Compound  Space group  System  Method  Remark  Result
PdCoFeMn  P4mm, No. 99  -  r²SCAN  -  DOS within ~0.4 eV of EF 0.674 states/eV per atom; degree of spin polarisation around EF -48.54 %; largest on-site spin moment 3.540 μB
A15 AlMo₃  -  substitutional indium on the aluminum site (In_Al), 1 in 8  DFT-LDA  -  DOS within ~0.4 eV of EF 0.457 states/eV per atom
Ag3Cu4  R3  neutral Ag vacancy, 28-atom cell  GGA-PBEsol  -  DOS within ~0.4 eV of EF 0.296 states/eV per atom
Ru₂SrGeP  I4mm, No. 107  neutral oxygen interstitial defect (Oᵢ), 25-atom cell  optB88-vdW  -  DOS within ~0.4 eV of EF 0.379 states/eV per atom
ScIrRh6  Fm-3m  Lu substituting for Sc, 1 in 4  r²SCAN  -  DOS within ~0.4 eV of EF 0.870 states/eV per atom
Mo₃Ta  P4/nmm, No. 129  substitutional zirconium on the tantalum site (Zr_Ta), 1 in 8  r²SCAN  -  DOS within ~0.4 eV of EF 0.442 states/eV per atom
TiNb₂Ba₃O₉  P-3m1, No. 164  -  GGA-PBEsol  -  DOS within ~0.4 eV of EF 0.229 states/eV per atom
AlZnV₂Ti₂C₂  Imm2, No. 44  -  optPBE-vdW  -  DOS within ~0.4 eV of EF 0.539 states/eV per atom
CoLaGeN  P4/nmm, No. 129  neutral oxygen interstitial defect (Oᵢ), 32-atom cell  HSE  -  DOS within ~0.4 eV of EF 0.274 states/eV per atom
Zn₃Mo  Pm-3m, No. 221  neutral carbon interstitial defect (Cᵢ), 32-atom cell  GGA-PBEsol  -  DOS within ~0.4 eV of EF 0.374 states/eV per atom
ZrHfCGe  P-6m2, No. 187  neutral hafnium-site vacancy (V_Hf), 32-atom cell  r2SCAN+SOC  -  DOS within ~0.4 eV of EF 0.297 states/eV per atom
Zr3CAs  Cmcm  Al substituting for As, 1 in 6  optPBE-vdW  -  DOS within ~0.4 eV of EF 0.533 states/eV per atom
NbTaAsP  P1, No. 1  neutral arsenic-on-phosphorus antisite defect (As_P) (site 1 of 2), 24-atom cell  optB88-vdW  -  DOS within ~0.4 eV of EF 0.234 states/eV per atom
trimanganese silicide  Fm-3m, No. 225  substitutional cobalt on the manganese site (Co_Mn) (next to 4 Mn and 4 Si), 1 in 24  r²SCAN  -  DOS within ~0.4 eV of EF 0.724 states/eV per atom; degree of spin polarisation around EF 22.56 %; net spin magnetisation per cell 57.02 μB; largest on-site spin moment 2.890 μB
Al₅CoHf  P4/mmm, No. 123  neutral aluminum-site vacancy (V_Al) (11-fold site), 28-atom cell  GGA-PBEsol  -  DOS within ~0.4 eV of EF 0.357 states/eV per atom
Sn₃Rh₂RuU₃  P-6, No. 174  -  PBEsol+SOC  -  DOS within ~0.4 eV of EF 1.717 states/eV per atom; largest on-site spin moment 1.565 μB; maximum absolute local orbital moment 2.203 μB; excess enthalpy over a mechanical mixture of P31m URuSn and P31m URhSn -10.48 meV/atom
BaCaZn2Sn2  Cm  -  r²SCAN  -  DOS within ~0.4 eV of EF 0.209 states/eV per atom
Mo2MnV2Co  C2/m  -  GGA-PBEsol  -  DOS within ~0.4 eV of EF 1.278 states/eV per atom; Hill shear modulus 97.30 GPa; E_VRH 259.7 GPa; highest Γ-point phonon frequency of the simulation cell 400.3 cm⁻¹; excess enthalpy over a mechanical mixture of R-3m Mo₂Mn₃Co and R-3m Mo₂V₃Co -31.48 meV/atom; VRH Poisson's ratio 0.335
Sb₄AsTe₇  P-3m1, No. 164  substitutional germanium on the arsenic site (Ge_As), 1 in 4  rVV10  doubtful  DOS within ~0.4 eV of EF 0.352 states/eV per atom
Hf2AsP  R3m  neutral As vacancy, 52-atom cell  GGA-PBEsol  -  DOS within ~0.4 eV of EF 0.264 states/eV per atom
W₃VCN₃  P3m1, No. 156  neutral carbon-site vacancy (v_C), 32-atom cell  SOGGA  -  DOS within ~0.4 eV of EF 0.455 states/eV per atom
Mo₅W₃  Im-3m, No. 229  -  WC  -  DOS within ~0.4 eV of EF 0.605 states/eV per atom
ZnHf₄GeC₂  P-6m2, No. 187  substitutional scandium on the hafnium site (Sc_Hf) (site 2 of 2), 1 in 16  HSE12s  -  DOS within ~0.4 eV of EF 0.331 states/eV per atom
Hf4ZnInN2  P-6m2  Ni substituting for Zn, 1 in 4  GGA-PBEsol  -  DOS within ~0.4 eV of EF 0.377 states/eV per atom